Calculated properties

| formula | space group | system | method | remark | result |
|---|---|---|---|---|---|
| In2Al | C2/c, monoclinic | aluminum-site gallium (Ga(Al)), 1 out of 8 | BLYP | doubtful: it includes the strain energy of another functional's geometry | substitution energy E_sub -0.02 eV |
| (001)-oriented Cr2Co surface | I4/mmm, tetragonal | film 11.1 angstroms in thickness | HSE12 | - | theoretical bandgap energy 0.00 eV |